Calculated properties

1. V_In near the Al₂O₃/In₀.₅Ga₀.₅As(110) interface, 2.6 Å into In₀.₅Ga₀.₅As from interface 2, lower (110) face of In₀.₅Ga₀.₅As against Al₂O₃, site bonded to 4 As: HSE06 hybrid DFT (remark: one site in one model; one charge is only metastable; includes a wider rearrangement of the stack; the carrier is trapped on other atoms nearby; the defect moves or rebonds away from this site; not converged with the cell's size; an unsure charge correction; this method missed its lab check; includes rebonding) vertical level above valence band of In0.5Ga0.5As (charge -2 to -1) 0.21 eV, relaxation energy after the vertical transition (charge -2 to -1) 0.87 eV, mass-weighted displacement ΔQ between the charge states (-1/-2) 5.7 amu^½ Å